Calculated properties

DFT-r2SCAN run on B3 C1 Ni1 Sm1 in I-42m finished: room-temperature resistivity = 59.2 μΩ cm